Calculated properties

We ran PBE on Na3SI (R3m, No. 160) and found that its E − E(Pm-3m) is 0.01 meV/atom.

We ran r2SCAN on CaSnO3 (P4mm) and found that its E − E(Pm-3m) is -14.22 meV/atom.

We ran WC on RbCdBr3 (P63mc, No. 186) (remark: doubtful: it includes the strain energy of another functional's geometry) and found that its E − E(Pm-3m) is -27.17 meV/atom.

We ran PBE on PbHfO3 (P4mm, No. 99) (remark: doubtful: it includes the strain energy of another functional's geometry) and found that its E − E(Pm-3m) is -10.22 meV/atom.